[r²SCAN] interstitial F in a stack of orthorhombic Hf0.5Zr0.5O2 between TiN(111) electrodes with 5.6 more O per nm², interface #1, 2.4 Å from the electrode's outermost atomic layer, 6.3×10¹³/cm² (remark: one site in one model): Bader electrons gained by the electrode from the defect = -0.36, length of the shortest bond formed by the F atom, with Hf = 2.14 Å, Q_Bader(F) = -0.80 e
[r²SCAN+rVV10//rev-vdW-DF2] surface reaction CCHO* + O* ⟶ CCO* + OH* on the Ir(211) slab (remark: the same calculation in rev-vdW-DF2 missed its lab check): transition-state energy relative to the separately adsorbed reactants = 1.83 eV
[optB88-vdW//rev-vdW-DF2] CHNH2(ads) → CHNH(ads) + H(ads) on C54-TiSi2(131) (Si/Ti termination, a < b < c) (remark: the same calculation in rev-vdW-DF2 missed its lab check): activation energy from the adsorbed reactant = 1.06 eV
[r²SCAN+rVV10] a-Si3N4 with an areal density of 4.3 per nm² for NH2 and 4.3 per nm² for NH, reaction RuO4 → RuO4* (in which the surface's Si-N bond parts) at a full inhibitor layer of pivalic acid (bound by tBuCOOH + NH2* → C5H9O2* + NH3; 3.4 per nm²), surface cell area 1.16 nm² (remark: not checked against measurements; a structure isn't fully relaxed; from a constrained structure, not a true saddle; its edge-sharing tetrahedra may be unusually reactive; one patch of a glass that a learned potential made; other bonds change too; the slab has a lower form): apparent barrier (transition state vs. separated reactants) = 3.50 eV, transition-state destabilization by the inhibitor (positive if raised), inhibited minus uninhibited surface at their respective best sites = 3.10 eV
[transition-state theory on PBE0-D3(BJ) with Lindemann falloff] gas-phase reaction Sc(MeCp)3 → Sc(cyclo[C(CH2)CHCHCHCH])(MeCp) + cyclo[C(CH3)CHCH2CHCH] (remark: the same calculation in ωB97M-V missed its lab check on main-group rates; the saddle lies below the separated products; a bond opens before this saddle, over an unknown barrier): upper bound on the rate constant as log10(k/s⁻¹), 300 °C, 100 Pa N2 = -2.7
[r²SCAN with spin–orbit coupling + Boltzmann transport with a constant mean free path] Nb2CAs MAX phase, r2SCAN-relaxed structure (remark: the same calculation in r2SCAN missed its lab check): 295 K ordinary Hall coeff. (low field, B along a, − for electrons, + for holes) = -0.582 ×10⁻¹⁰ m³/C, low-field ordinary Hall coefficient RH at 295 K for B ∥ c = -1.58 ×10⁻¹⁰ m³/C, low-field ordinary Hall constant at 295 K, averaged over field directions (positive if hole-like) = -0.915 ×10⁻¹⁰ m³/C
[r²SCAN] interstitial H near the interface of SiO2 on Si(001) (model 3), 8.3 Å into the Si from interface 1, bonded to 2 Si at charge +1, bonded to 1 Si at charge -1 (remark: one site in one model; shallow levels aren't counted): charge state of lowest formation energy with EF at the silicon valence band edge = 1 e, thermodynamically stable charge state for EF at the Si CBM = -1 e
[PBE0-D3(BJ)//ωB97X-D3(BJ)] gaseous HfCp2Me⁻, singlet, anion of: bis(cyclopentadienyl)(methyl)hafnium (remark: more diffuse functions might bind the anion more): triplet energy relative to the singlet (without ZPE) = 0.08 eV
[r²SCAN] V_N near the Si3N4/Si(111) interface, distance to interface 2 = 3.6 Å, in a-Si3N4, Si coordination number 3 (remark: one site in one model; one charge is only metastable; the glass itself may hold the carrier; includes a wider rearrangement of the stack; its rebonding leaves an atom further out short of a bond; not converged with the cell's size; the same calculation in HSE06 missed its lab check): +3/+1 CTL with respect to the VBM of Si = -0.51 eV, +1/-1 CTL with respect to the VBM of Si = 0.87 eV
[HSE06 on r²SCAN geometries] amorphous In-Zn-O with In:Zn = 2:1, H on metal at an O vacancy holding one H (charge +1) (remark: such values missed their lab check, which had only other elements; a learned potential made the glass; some sites include a lasting rearrangement of the glass): average absolute value of C_Q(²H) across 6 sites = 0.062 MHz, lowest absolute value of C_Q(²H) across 6 sites = 0.049 MHz, highest absolute value of C_Q(²H) across 6 sites = 0.069 MHz, spread (1 s.d.) in the absolute value of the nuclear quadrupole coupling constant C_Q of ²H among 6 sites = 0.007 MHz
[r²SCAN] silicon and titanium co-doped tetragonal-phase ZrO2 (P42/nmc), at 6.25% and 6.25% of cation sites, respectively, 0 GPa, Zr28Si2Ti2O64 quasirandom supercell, single configuration (remark: not checked against measurements; the tetragonal cell is distorted, and is tetragonal only on average): pseudocubic lattice parameter, shortest axis = 5.043 Å, intermediate edge length of the pseudocubic cell = 5.064 Å, longest pseudocubic axis = 5.266 Å
[RPBE//rev-vdW-DF2] decomposition of adsorbed Ru(CO)2 to adsorbed Ru(CO) and adsorbed CO on Ru(0001) with 11.8 preadsorbed O atoms per nm², supercell area of 1.02 nm² (remark: the barrier may be too high, as the path starts above the reactants' lowest state; the saddle has no imaginary mode on a rigid slab; the barrier may be too low, as DFT didn't follow the whole path): activation energy from the adsorbed reactant = 1.00 eV, ETS − E(separately adsorbed products) = 1.21 eV, transition-state energy relative to that on the clean surface, both referenced to the gas phase = 1.85 eV
[LAK on r²SCAN geometries] amorphous InGaZnO4, In atom (neighbours O at 2.02, 2.08, 2.13, 2.25 and 2.30 Å; nearest metal Zn at 2.98 Å; 5.04 Å from the defect) at an O vacancy (charge +1; the missing O was bonded to 1 In, 1 Ga and 1 Zn; nearest metals Ga at 1.9 Å, Zn at 2.3 Å, In at 2.5 Å, Zn at 3.2 Å and In at 3.4 Å) (remark: a learned potential made the glass; it may ionize in a larger cell; this form is never the stable one in HSE06): atomic s spin population ρs in the PAW sphere = 0.008 electrons, p-electron spin moment of the atom within its PAW sphere = 0.004 electrons, net spin of d character in the atom's projector augmented-wave sphere = 0.001 electrons
[r²SCAN+rVV10] clean (10-10)-oriented Al0.25Ga0.75N surface, reaction Ga(CH3)3(g) → Ga(CH3)2* + CH3* (dissociative adsorption; Ga(CH3)2 goes to the N atom and CH3 to the Ga atom) at two bonded surface atoms (bare Ga and bare N), 1.29 nm² supercell (remark: one random arrangement of the alloy): ZPE correction to the adsorption energy of the unreacted adsorbed state = 0.06 eV, change in the product's energy relative to the separated reactants on including ZPE = 0.07 eV
[DD-r²SCAN] wurtzite GaN (P63mc, No. 186), Pd replacing Ga, spin-polarized, total moment 2 μB at charge state +1 and 3 μB at charge state 0: (+1/0) level relative to the valence band maximum = 0.69 eV, (+1/0) level's depth below the conduction band minimum = 3.01 eV
[r²SCAN] a-In–Ga–Zn–O with cation ratio In:Ga:Zn = 4:1:1, In atom (bonded to 6 O; 3.72 Å from the defect) at an O vacancy (charge +2; the missing O was bonded to 3 In and 1 Zn; nearest metals In at 2.3 Å, In at 2.4 Å, In at 2.4 Å, Zn at 2.7 Å and Ga at 3.6 Å) (remark: not checked against measurements; a learned potential made the glass; includes a lasting rearrangement of the glass; without the cell's charged background, about 0.2 eV higher per unit of positive charge; with the core hole its sign may differ): initial-state In 1s core-level binding energy shift relative to the In average in the defect-free film = -0.24 eV, change in the atom's initial-state In 1s binding energy on introducing the defect = -0.04 eV
[r²SCAN+rVV10] a 3-atom Co cluster on monolayer MoSe2, lowest form found, unreacted with the surface (remark: this method missed its lab check; rests on an intact structure that is metastable against reacting with the surface): energy released per atom when isolated adatoms aggregate into the cluster (positive if exothermic) = 0.44 eV, binding energy per atom relative to free atoms (positive = bound) = 2.43 eV
[r²SCAN+rVV10] adsorbed tungsten cluster of 4 atoms on clean α-Al2O3(0001), most stable structure that is 3D or stands on the surface: minimum intra-cluster W-W bond length = 2.42 Å, shortest distance to a surface O atom = 2.17 Å, net atomic charge summed over the cluster, Bader method = 0.60 e, Hirshfeld net spin population N↑ − N↓ of the cluster = 0.0 Bohr magnetons, energy to detach the cluster from the support with its shape held frozen (positive if bound) = 6.83 eV
[r²SCAN] Cd (P63/mmc, No. 194), T2 (I3) stacking fault on (0001) (remark: rough): dilatation normal to the fault plane = 0.09 Å
[ωB97M(2)//PBE0-D3(BJ)] the gas-phase reaction TeH(NEtMe) → TeH + NEtMe (remark: not checked against measurements; spin-orbit coupling is treated only roughly): bond dissociation enthalpy at 298 K = 174.0 kJ/mol
[r²SCAN] a-In–Ga–Zn–O with cation ratio In:Ga:Zn = 2:2:1, O atom (bonded to 4 In; 2.64 Å from the defect) at interstitial H (charge +1; as a hydroxyl; nearest metals In at 2.3 Å, In at 2.6 Å, In at 2.7 Å, In at 2.7 Å and Ga at 3.0 Å) (remark: such values missed their lab check; a learned potential made the glass; includes a lasting rearrangement of the glass): C_Q (e²qQ/h) of ¹⁷O = -1.24 MHz, electric-field-gradient (EFG) asymmetry η = 0.69
[LDA] Ga-doped m-Hf0.5Zr0.5O2 (P21/c), 12.5 cat% Ga, with 3.12% compensating O vacancies, 0 GPa, Hf14Zr14Ga4O62 quasirandom supercell, single configuration: one third of the trace of the static dielectric tensor at fixed strain = 17.8, minimum principal value of the static relative permittivity tensor at fixed strain = 15.6, middle eigenvalue of the static dielectric tensor at fixed strain = 18.1, highest principal static relative permittivity at constant strain = 19.8
[optB88-vdW//rev-vdW-DF2] MoBr on Mo(110) with 23.2 preadsorbed B atoms per nm², supercell area of 1.12 nm² (remark: the same calculation in rev-vdW-DF2 missed its lab check on clean surfaces): formation energy w.r.t. Mo(s) + HBr(g) + H2(g) = -3.06 eV
[r²SCAN+rVV10] V_W substitution paired with a neighbouring S vacancy in unsupported monolayer 2H-WS2 (remark: a lower bound, as the guest's own compounds aren't counted; not checked against measurements): formation energy of the neutral defect under W-rich conditions, with μ_V referenced to bcc V = 1.65 eV, formation energy of the neutral defect under S-rich conditions, with μ_V referenced to bcc V = 0.38 eV